Simulation summary

tetragonal LiTlO$_2$ (I4$_1$/amd) | r2SCANh | enthalpy of formation -1.22 eV atom⁻¹
triclinic CaLu$_2$HfO$_6$ (P-1) | HSE06 | theoretical band-gap energy 4.41 eV
tetragonal Cs$_2$ZnSiTe$_4$ (I-42m) | HSE06 | theoretical lowest direct bandgap 2.35 eV
K35F39 (P2/m) | r2SCAN+rVV10 | static dielectric constant ε$_0$ 5.1
cubic antiperovskite lithium oxychloride | PBE | ρ$_{calc}$ 2.05 g/cc | energy relative to competing phases 25 meV/atom | cohesive energy 3.71 eV atom⁻¹
trigonal BaCoWO$_6$ (P312), double counting: following, kelvin: 600 | PBEsol+DMFT at 600 K, paramagnetic | paramagnetic DFT+DMFT gap 0.5 eV | DMFT long-time local moment along one axis in the paramagnetic state, maximum over sites 1.0 μB | largest DMFT instantaneous on-site magnetic moment (z component) 1.54 μB
NaGeOsO5 (C2/c) | r2SCAN | net spin moment 0.00 μ_B/atom
trigonal La$_3$PtAu$_2$As$_3$ (P3m1) | r2SCAN | enthalpy of formation -1.04 eV atom⁻¹
tetragonal CsCuF$_4$ (P4/mmm) | r2SCAN | largest atom-resolved magnetic moment 1.06 μB | magnetic polarization J 0.00 T | magnetic energy difference ΔE = E$_{other}$ − E$_{FM}$ (lowest-energy other order) -270 meV per magnetic atom
trigonal AgBi$_3$Te$_2$S$_3$ (P3m1) | PBE | enthalpy of formation -0.24 eV atom⁻¹
monoclinic Li$_3$Ru$_4$O$_9$ (C2/m) | r2SCAN | net spin moment 0.19 μ_B/atom
Hf3GeO8 (Pca21), compare: mixture | PBEsol | volume calculated with the PBEsol functional 10.62 A^3/atom | formation energy calculated with the PBEsol functional -3.078 eV atom⁻¹